Computed values

Formula, Space group, System, Theory, Remark, ΔE_sub [eV]
ScPdGe (scandium palladium germanide), P31m, "substitutional As impurity at the Ge site (next to 6 Pd and 3 Sc), 1 in 9", PET-MAD-S 1.6 (machine-learned potential), -, -0.4
AlAsSiS, -, "substitutional In impurity at the Al site in a sheet, 1 in 12", LDA, doubtful: it includes the strain energy of another functional's geometry, 0.8
ordered Hf0.5Zr1.5AlC, P3m1, "substitutional N impurity at the C site (next to 6 Zr), 1 in 8", r²SCAN, -, -2.0
D024 TiPt3, -, "substitutional Zn impurity at the Pt site (site 2 of 2), 1 in 24", r²SCAN, -, 0.4
Y8Ge3TeSe4, R-3m, "substitutional I impurity at the Se site (site 1 of 2), 1 in 8", mBEEF, doubtful: it includes the strain energy of another functional's geometry, 2.9
Cd3Hg3Se2Te4, P1, "Bi substituting for Te (4-fold site), 1 in 8", PET-OMAD-S (machine-learned potential), -, 1.0
L12-ordered Au3Cu, -, "substitutional Pd impurity at the Cu site, 1 in 8", HSE06, -, -0.2
Pb3Cd2S5, C2/m, "In substituting for Pb (site 1 of 2), 1 in 9", PBEsol, -, 0.4
L12 Pt3Ag, -, "substitutional Nb impurity at the Pt site, 1 in 24", SevenNet-l3i5 (machine-learned potential), -, -2.0
Fe7Pt3Ni2, P2/m, "W substituting for Fe (site 4 of 5), 1 in 14", r²SCAN, doubtful: it includes the strain energy of another functional's geometry, 0.6
CdAt3, C2, "substitutional Br impurity at the At site (site 1 of 4), 1 in 24", PBEsol, -, -0.5
intermetallic MgAgCuIn, F-43m, "substitutional Ga impurity at the In site, 1 in 8", PET-MAD-S 1.6 (machine-learned potential), -, 0.0
B4P2AsSb, P-4m2, "substitutional Te impurity at the As site, 1 in 8", PBEsol, doubtful, 2.2
Y3NiAlS7 (yttrium nickel aluminum sulfide), P63, "substitutional Cl impurity at the S site (site 3 of 3), 1 in 14", PBEsol, -, -0.6
Ga7P6As, Cm, "S substituting for P (site 4 of 6), 1 in 12", r2SCAN+rVV10+SOC, doubtful: it includes the strain energy of another functional's geometry, 0.6
Y4SiSb2, I-42d, "substitutional Hf impurity at the Y site, 1 in 16", PBEsol, -, 1.1
Hg3As2Cl2, P-1, "Br substituting for Cl, 1 in 10", rVV10, -, 0.1
normal spinel ZnV2O4, -, "substitutional Cu impurity at the vanadium site, 1 in 8", PBEsol, not the ground state, 3.0
ordered Ba0.5Ca0.5Au, P4/mmm, "substitutional Zr impurity at the Ca site, 1 in 8", r2SCAN+SOC, -, 0.8
NiCo2S4, I41/amd, "Pd substituting for Ni, 1 in 4", PBEsol, -, 0.6
intermetallic MgZrPtPd, F-43m, "substitutional Zn impurity at the Mg site, 1 in 8", OFR2, doubtful: it includes the strain energy of another functional's geometry, 0.3
Ba3Ta2O7 (barium tantalum oxide), I4/mmm, "substitutional Nb impurity at the Ta site, 1 in 4", HSE06, doubtful: it includes the strain energy of another functional's geometry, 0.0
YCo9Si2 (yttrium cobalt silicide), I41/amd, "substitutional Mn impurity at the Co site (12-fold site), 1 in 18", PET-OMat-S (machine-learned potential), -, -0.3
Ba8AuN2, P-1, "O substituting for N, 1 in 6", r²SCAN, -, -3.8